Calculated properties

Vacancy-mediated silicon diffusion in MoC (molybdenum monocarbide) (#187) (substitutional on the Mo site, paired with V_Mo) was studied in DFT-r2SCAN (remark: this method missed its lab check), where its activation energy of diffusion at a fixed vacancy concentration equals 1.90 eV.
The reaction O-H* + O-Zr(C5H5)(NMe2)2* → (O)2Zr(C5H5)(NMe2)* + HNMe2 (later ligand exchange; following O-H* + ZrCp(NMe2)3 → O-Zr(C5H5)(NMe2)2* + HNMe2; the grafted Zr is bonded to two O and one OH of the surface) on hydroxylated m-HfO2(001) (7.6 bridging OH nm⁻²) (periodic cell with a 1.06 nm² cross section) was studied in r2SCAN+rVV10, where its highest occupied level of the slab (before the step, relative to vacuum) equals -5.27 eV, its lowest unoccupied level of the slab (before the step, relative to vacuum) equals -1.61 eV, its highest occupied level of the slab (after the step, with any gaseous product gone, relative to vacuum) equals -5.38 eV and its lowest unoccupied level of the slab (after the step, with any gaseous product gone, relative to vacuum) equals -2.04 eV.
Si-doped AlSb (F-43m, 5.4×10²⁰ cm⁻³, 3.12% of Sb sites substituted) (periodic supercell, dopant charge state q = 0, undoped r2SCAN+rVV10 cell parameters, site point group -43m) was studied in DFT-r2SCAN (remark: not checked against measurements), where its mean nearest-neighbor distance of Si equals 2.455 Å, its displacement of Si from the lattice site equals 0.00 Å and its mean nearest-neighbor distance of the replaced atom in the undoped host equals 2.667 Å.
Within PBE0-D3(BJ)/SMD//B3LYP-D4 with no outer waters and a literature proton hydration energy, the aqueous-phase deprotonation [Au(C3H4N2)(H2O)3]³⁺ → [Au(C3H4N2)(OH)(H2O)2]²⁺ + H⁺ (ligand, in any protonation state: imidazole) (remark: the same calculation in ωB97M-V/SMD missed its lab check; the method's mean absolute error on like measurements is 4.1 log units) is found to have a pKa at 25 °C of -15.0.
2H-WSe2 (P63/mmc) with Br on 1% of the Se sites (3.2×10²⁰ cm⁻³) (bulk layered crystal, periodic array of neutral dopants, at the undoped r2SCAN+rVV10 lattice, no spin-orbit coupling) was studied in r2SCAN on r2SCAN+rVV10 geometries (remark: not checked against measurements), where its Fermi level above the conduction band edge (undoped host with as many electrons in rigid bands) equals 0.100 eV and its density of states at the Fermi level (undoped host with as many electrons in rigid bands) equals 5.1e+21 per eV per cm³.
The Sb_Zn defect in ordered Mg0.125Zn0.875Se (#216) (alloy with ordered site occupancy, 4b crystallographic site with 4 adjacent selenium atoms, 2.47 Å away on average) was studied in DFT-r2SCAN, where its Bader charge of the Sb atom (defect charge +2) equals 1.08 e, its Bader charge of the Sb atom (defect charge +1) equals 1.01 e, its Bader charge of the Sb atom (defect charge 0) equals 0.70 e and its Bader charge of the Sb atom (defect charge -1) equals 0.50 e.
Within transition-state theory on rev-vdW-DF2 on r2SCAN+rVV10 geometries, one H atom on free-standing monolayer h-BN with a 21.8° tilt boundary of pentagons and heptagons, with B-B bonds (the relaxed defect's two sides differ, and one is called the upper) (remark: not checked against measurements; the atom probably desorbs more easily than it passes; rough, by a factor of ten or more; no tunnelling) is found to have a log10 of the rate of crossing the barrier through the sheet in s⁻¹ (from where it lands from above, 25 °C) of -15.3 and a log10 of the rate of crossing the barrier through the sheet in s⁻¹ (from where it lands from above, 400 °C) of 0.6.
Within DFT-r2SCAN, an O atom (bonded to 4 In; 3.78 Å from the defect) at an O vacancy holding one H (charge -1; as H on metal; the missing O was bonded to 3 In; nearest metals In at 1.8 Å, In at 2.2 Å, In at 2.2 Å, In at 2.9 Å and In at 3.6 Å) in amorphous In-Ga-Zn-O (In:Ga:Zn = 10:1:1) (remark: not checked against measurements; a learned potential made the glass; it may ionize in a larger cell; metals trap two of the electrons, and in HSE06 such forms are almost never as stable as charge +1; without the cell's charged background, about 0.2 eV higher per unit of positive charge; with the core hole its sign may differ) is found to have an initial-state O 1s binding-energy shift (relative to its element's mean in the defect-free film) of -0.04 eV and an initial-state O 1s binding-energy shift (relative to the same atom without the defect) of -0.20 eV.
the reaction in which H3PO4 cleaves the B–O bond of the borosilicate glass model fragment B(OH)2-OSi(OH)3 in an aqueous medium (explicit solvation by 6 further H2O, 1 mol dm⁻³ etchant, by an associative mechanism) was studied in PBE0-D3(BJ)/SMD//B3LYP-D4 (remark: this method missed its lab check), where its Gibbs energy barrier at 25 °C (largest rise from the reactants or any minimum reached first) equals 55.8 kJ/mol and its log10 of the Eyring rate per bond in s⁻¹ (25 °C, 1 mol/L of etchant) equals 3.0.
Te on O's site in alpha-Al2O3 (R-3c) (net spin 1 μB at charge +5 and 0 μB at charge +4, in a metastable form at charge +4) was studied in HISS (remark: it has rearranged away from the named sites; an unsure charge correction; such values missed their lab check), where its emission width at 0 K (electron capture at charge +5) equals 0.63 eV and its emission width at 0 K (hole capture at charge +4) equals 0.67 eV.
Within G0W0@ωB97X-D3(BJ)//ωB97X-D3(BJ), gaseous GaI2 (name: gallium diiodide) (remark: not checked against measurements) is found to have a binding energy of occupied level 7 (counted from the highest, with levels of like energy grouped) of 11.5 eV, a binding energy of occupied level 8 (counted from the highest, with levels of like energy grouped) of 13.7 eV, a binding energy of occupied level 9 (counted from the highest, with levels of like energy grouped) of 14.4 eV, a binding energy of occupied level 10 (counted from the highest, with levels of like energy grouped) of 21.1 eV, a binding energy of occupied level 11 (counted from the highest, with levels of like energy grouped) of 21.5 eV and a binding energy of occupied level 12 (counted from the highest, with levels of like energy grouped) of 27.3 eV.
Within r2SCAN+rVV10, one H2 molecule in a-MgAl2O4 (site of lowest insertion energy in one supercell, nearest atom of the unperturbed glass 2.46 Å from its center, tightest contact H–O 2.40 Å, thermal motion neglected) (remark: a learned potential made the glass) is found to have a Bader charge of the molecule of -0.04 e, a bond length in the molecule of 0.749 Å, a largest displacement of an atom of the glass of 0.07 Å and a strain energy of the glass of 0.03 eV.
Within HSE06 on r2SCAN geometries, CdSe:I (wurtzite, P63mc) with I_Se on 6.25% of the Se sublattice, 1.1×10²¹ cm⁻³ (neutral dopants in a periodic supercell, lattice constants fixed at the undoped r2SCAN+rVV10 values, without SOC) (remark: not checked against measurements) is found to have a Fermi level above the conduction band edge of 1.552 eV.
Within DFT-r2SCAN, Li_i-Mg_Ga in zinc-blende gallium arsenide (#216) (charge 0, C2v symmetry, local vibrational mode: the 5th highest of 6, shared by the defect's Mg and Li) is found to have a share of the mode's kinetic energy (on the defect's Mg) of 0.60, a share of the mode's kinetic energy (on the defect's Li) of 0.15, a share of the mode's kinetic energy (on an As 2.51 Å from the defect's Mg, the higher in share of 2 such) of 0.07, a share of the mode's kinetic energy (on an As 2.51 Å from the defect's Mg, the lower in share of 2 such) of 0.07, a share of the mode's kinetic energy (on an As 2.49 Å from the defect's Li) of 0.03 and a share of the mode's kinetic energy (on an As 2.48 Å from the defect's Li) of 0.03.
Within ωB97M-V//ωB97X-D3(BJ), the gas-phase oxygen transfer Pt(acac)2 + N2O → PtO(acac)2 + N2 (acac: acetylacetonate) is found to have a Eckart tunneling factor at the highest transition state (100 °C) of 1.4, a Eckart tunneling factor at the highest transition state (200 °C) of 1.2, a Eckart tunneling factor at the highest transition state (300 °C) of 1.1 and a Eckart tunneling factor at the highest transition state (400 °C) of 1.1.
*SiH3N(CH3)2 decomposition to *N(CH3)2 + *SiH3 over the Si-terminated (111) facet of CoSi2 already covered by 9.0 Cl adatoms per nm² (simulation cell of 1.12 nm² in the surface plane) was studied in harmonic transition-state theory on RPBE//rev-vdW-DF2 (remark: the surface itself rearranges; the layer rearranges into a higher form than its reference, and a lower one may exist; may include a further rebuilding of the surface; a lower path may have been missed; no saddle, and the path may rise further; may be too fast, as any rise to the separated fragments isn't counted), where its log10 of the reaction probability per collision from the gas (300 °C, if the layer doesn't block it) equals -30.5.
a rearranged form of bare monoclinic ZrO2(001), after adsorbing 11.2 HCl per nm² (1.07 nm² cell) was studied in r2SCAN+rVV10 (remark: a rebuilt layer, which a real surface needn't reach), where its mean Bader charge (added H bonded to 1 O) equals 0.63 e and its mean H-O bond length (added H bonded to 1 O) equals 0.977 Å.
Within rev-vdW-DF2, OH adsorbed on Ru/Si-terminated CsCl-type RuSi(110) precovered with 14.4 Si per nm² (0.97 nm² cell) (remark: this method missed its lab check on clean surfaces; the surface itself rearranges; an adsorbed state may be short-lived) is found to have a formation energy (against H2O(g) and H2(g)) of -0.98 eV and a change in adsorption energy from the clean surface (positive if weaker) of -0.58 eV.
An O atom (bonded to 1 In, 1 Ga and 2 Zn; 3.85 Å from the defect) at interstitial H (charge -1; as H on metal; nearest metals Ga at 1.6 Å, Ga at 2.0 Å, Ga at 2.9 Å, In at 3.0 Å and Zn at 3.3 Å) in amorphous In-Ga-Zn-O (In:Ga:Zn = 1:3:6) was studied in DFT-r2SCAN (remark: not checked against measurements; a learned potential made the glass; usually not the lowest form at this charge; without the cell's charged background, about 0.2 eV higher per unit of positive charge; with the core hole its sign may differ), where its initial-state O 1s binding-energy shift (relative to its element's mean in the defect-free film) equals 0.20 eV and its initial-state O 1s binding-energy shift (relative to the same atom without the defect) equals -0.20 eV.
A Zn atom (with a share of the trapped electrons; neighbours O at 1.90 and 2.11 Å; H at 1.60 Å; nearest metal Zn at 2.88 Å; 1.6 Å from the defect) at an O vacancy with one H 2.3 Å away (charge -1; as H on metal; the missing O was bonded to 1 In and 4 Zn; the metals nearest to the vacant site are Zn at 1.5 Å, Zn at 1.7 Å, Zn at 2.0 Å, Zn at 2.4 Å and In at 2.4 Å) in a-In-Zn-O (cation ratio In:Zn = 1:5) was studied in HSE06 on r2SCAN geometries (remark: such values missed their lab check; a learned potential made the glass; it may ionize in a larger cell; metals trap two of the electrons, and in HSE06 such forms are almost never as stable as charge +1), where its quadrupole coupling C_Q of ⁶⁷Zn equals -40.5 MHz and its field-gradient asymmetry η equals 0.59.
Within DFT (LDA), Y,Ta-codoped polar orthorhombic Hf0.5Zr0.5O2 (Pca2₁) with 6.25% Y and 6.25% Ta on the cation sites ((001) film with εxx = εyy = -2% in the film plane, one Hf14Zr14Y2Ta2O64 SQS supercell, homogeneous reversal, former spacer layers carrying the polarization afterwards and former polar layers acting as spacers) (remark: not checked against measurements) is found to have a switching barrier of 47.5 meV per formula unit, an energy of the reversed state relative to the start, with the dopants left in place of -2.2 meV per formula unit and a spontaneous polarization (half the charge switched along c) of 61.1 μC/cm².
Within DFT-PBEsol, the band of the La-F stretch of F bonded to three La (mixed with the symmetric La-F stretch of F bonded to two La; antisymmetric La-F stretch of F bonded to three La; one mode per cell) on fluorinated hexagonal La2O3(0001), with 15.0 F per nm² (lateral cell size 1.2 nm²) (remark: one of several forms of this termination) is found to have a mean length of the stretching bonds of 2.397 Å.
Within RPBE ΔSCF on r2SCAN+rVV10 geometries, a surface Cu atom (bonded to 9 Cu, and to 2 Co of the adsorbate; level with the adsorbate-free surface's top heavy atom) beside intact adsorbed Co2(CO)8 on pristine Cu(111) (adsorbed at an areal density of 1.14/nm²) (remark: its lab check passed, but had no case like this; at best metastable, as a reacted form is lower) is found to have a core-level Cu 2p3/2 binding energy (from the Fermi level, calibrated to one measured line) of 932.74 eV and a core-level Cu 2p3/2 binding-energy shift (relative to the substrate's own line) of -0.07 eV.
gaseous BMe(OMe)2 (name: dimethoxy(methyl)borane) was studied in binary-encounter-Bethe (BEB) theory on G0W0 levels//ωB97X-D3(BJ) (remark: not checked against measurements), where its electron energy at the peak of the ionization cross section equals 80 eV.
Mg_C-B_C in diamond (carbon) (charge 0, spin 1/2, about Cs symmetry, nucleus: C with 3 C at 1.48 to 1.50 Å and 1 Mg at 1.92 Å, with the most spin) was studied in PBEsol on HSE06 geometries, where its isotropic ¹³C hyperfine coupling a equals 47.6 MHz, its axial ¹³C hyperfine coupling b (A∥ = a + 2b) equals 43.1 MHz and its net spin on the atom (in its Voronoi cell) equals 0.356 electrons.
Within harmonic transition-state theory on rev-vdW-DF2, TaBr5* → TaBr4* + Br* on the Si-terminated TaSi2(10-12) surface with 6.5 CH3/nm² preadsorbed (simulation cell of 1.53 nm² in the surface plane) (remark: this method missed its lab check on clean surfaces' barriers; the saddle has no imaginary mode on a rigid slab; the surface itself rearranges; the layer rearranges into a higher form than its reference, and a lower one may exist; getting through the layer probably has a higher barrier; may be too fast, as any rise to the separated fragments isn't counted) is found to have a log10 of the reaction probability per collision from the gas (300 °C, if the layer doesn't block it) of -4.6.
Within RPBE//r2SCAN+rVV10, the reaction PH3(g) + Cl* → PH2* + HCl(g) (exchange with a surface group; the two bonds swap partners) at a surface Sn atom next to Ge on chlorine-covered germanium (001) 2×1 surface (2.56 nm² slab cell) (remark: not checked against measurements) is found to have an activation barrier (from the adsorbed state) of 0.92 eV, a transition-state energy (relative to the separated reactants) of 1.34 eV, a reverse barrier (from the adsorbed products) of 0.46 eV and an overall barrier (largest rise from any state to a later one, desorption included) of 1.34 eV.
Within DFT-r2SCAN, vacancy-mediated lithium diffusion in Ti2AlN (#194) (substitutional on the Al site, paired with V_Al) (remark: not checked against measurements) is found to have a solute-vacancy binding energy (positive if they attract) of -0.05 eV.
An In atom (bonded to 5 O; 3.48 Å from the defect) at an O vacancy (charge +2; the missing O was bonded to 2 In and 1 Ga; nearest metals In at 2.3 Å, Ga at 2.3 Å, In at 2.4 Å, Ga at 3.2 Å and In at 3.4 Å) in a-In-Ga-O (cation ratio In:Ga = 3:1) was studied in DFT-r2SCAN (remark: such values missed their lab check, which had only other elements; a learned potential made the glass; includes a lasting rearrangement of the glass), where its quadrupole coupling C_Q of ¹¹⁵In equals -143 MHz and its field-gradient asymmetry η equals 0.68.
Within transition-state theory with Eckart tunneling on ωB97M-V//ωB97X-D3(BJ), the gas-phase protolysis TaH3Cp2 + PH3 → TaH3(PH2)Cp + CpH (remark: this method missed its lab check on rates) is found to have a log10 of the rate constant in cm³ molecule⁻¹ s⁻¹ (100 °C, high-pressure limit) of -47.0, a log10 of the rate constant in cm³ molecule⁻¹ s⁻¹ (200 °C, high-pressure limit) of -39.8, a log10 of the rate constant in cm³ molecule⁻¹ s⁻¹ (300 °C, high-pressure limit) of -35.1 and a log10 of the rate constant in cm³ molecule⁻¹ s⁻¹ (400 °C, high-pressure limit) of -31.7.
Within LAK on r2SCAN geometries, a Zn atom (bonded to 4 O; 3.71 Å from the defect) at an O vacancy holding two H (charge +2; as one H on metal and a hydroxyl; the missing O was bonded to 3 In; nearest metals In at 1.9 Å, In at 2.3 Å, In at 2.7 Å, Zn at 3.3 Å and Zn at 3.4 Å) in amorphous In-Zn oxide (In:Zn = 1:1) (remark: such values missed their lab check; a learned potential made the glass; includes a lasting rearrangement of the glass) is found to have a quadrupole coupling C_Q of ⁶⁷Zn of 40.9 MHz.
gaseous CrO3 (name: chromium trioxide) was studied in r2SCAN-D4//ωB97X-D3(BJ) (remark: the double hybrid and the other functionals disagree), where its adiabatic electron affinity equals 3.61 eV.